Computed values

Q: What does r2SCAN meta-GGA give for SiC4N4H10 (C2/c)?
A: The volumetric mass density is 1.59 g/cm3, the decomposition energy ΔEd (compound minus competing phases) is 161 meV/atom and the atomization energy per atom is 4.31 eV atom⁻¹.

Q: What does r2SCAN+rVV10 give for HfPd15Sn4 (P4/mmm)?
A: The volumetric mass density is 11.85 g/cm3, the decomposition energy ΔEd (compound minus competing phases) is -1 meV/atom, the atomization energy per atom is 4.97 eV atom⁻¹ and the D(EF) is 0.17 per eV per atom.

Q: What does r2SCAN meta-GGA give for scheelite-type YVO4?
A: The volumetric mass density is 4.78 g/cm3, the decomposition energy ΔEd (compound minus competing phases) is 24 meV/atom and the atomization energy per atom is 6.63 eV atom⁻¹.
In experiments on YVO4 (I41/amd), the density is 4.23 g/cm³ (single crystal, 300 K).

Q: What does r2SCAN+rVV10 give for NaCd2Bi2 (P4/nmm)?
A: The volumetric mass density is 7.06 g/cm3, the decomposition energy ΔEd (compound minus competing phases) is 104 meV/atom, the atomization energy per atom is 1.87 eV atom⁻¹ and the D(EF) is 0.20 per eV per atom.

Q: What does r2SCANh give for Ca2HoTaO6 (P21/c)?
A: The volumetric mass density is 6.71 g/cm3 and the decomposition energy ΔEd (compound minus competing phases) is -2 meV/atom.

Task: estimate the r2SCAN+U result for gamma-FeO(OH) (Cmc2_1).
Answer: volumetric mass density 3.95 g/cm3 and decomposition energy ΔEd (compound minus competing phases) 25 meV/atom
In the lab, FeO(OH) (Cmc21) shows a density of 3.96 g/cm³ (lepidocrocite, γ, calculated from X-ray cell).

Task: estimate the r2SCAN meta-GGA result for 6H-Ba3SrTa2O9.
Answer: volumetric mass density 6.73 g/cm3, decomposition energy ΔEd (compound minus competing phases) -20 meV/atom and atomization energy per atom 6.54 eV atom⁻¹

Q: What does r2SCAN meta-GGA give for rock salt TiN (Fm-3m)?
A: The volumetric mass density is 5.42 g/cm3, the atomization energy per atom is 6.67 eV atom⁻¹ and the D(EF) is 0.407 per eV per atom.
Experimentally, it has a density of 5.43 g/cm³ (theoretical (fully dense) value) and a cohesive energy of 6.62 eV per atom (NaCl type).

Q: What does r2SCAN meta-GGA give for LiGaTeS (I212121)?
A: The volumetric mass density is 4.01 g/cm3, the decomposition energy ΔEd (compound minus competing phases) is 36 meV/atom and the atomization energy per atom is 3.34 eV atom⁻¹.

Q: What does r2SCAN+rVV10 give for LiAcBi (P-6m2)?
A: The volumetric mass density is 8.26 g/cm3, the decomposition energy ΔEd (compound minus competing phases) is -46 meV/atom, the atomization energy per atom is 3.59 eV atom⁻¹ and the D(EF) is 0.17 per eV per atom.

Task: estimate the r2SCAN+rVV10 result for InGa2Te3 (C2/m).
Answer: volumetric mass density 5.51 g/cm3, decomposition energy ΔEd (compound minus competing phases) 125 meV/atom and atomization energy per atom 3.00 eV atom⁻¹

Q: What does r2SCAN+rVV10 give for MgCN2 (R-3m)?
A: The volumetric mass density is 2.48 g/cm3, the decomposition energy ΔEd (compound minus competing phases) is -324 meV/atom and the atomization energy per atom is 5.57 eV atom⁻¹.